{"compound": "the reaction CH2C(C)C(CHC)CHCHCC* → CCHCCHCHCC* + CH2CC* on Ru(10-11)", "method": "rev-vdW-DF2", "remark": "this method missed its lab check", "activation barrier from the adsorbed reactant [eV]": 0.73}
{"compound": "Mo(CO)(NO)* → Mo(CO)* + NO* on Mo(110)", "method": "rev-vdW-DF2", "remark": "this method missed its lab check; the saddle has no imaginary mode on a rigid slab; an earlier saddle may be higher", "activation barrier from the adsorbed reactant [eV]": 0.75}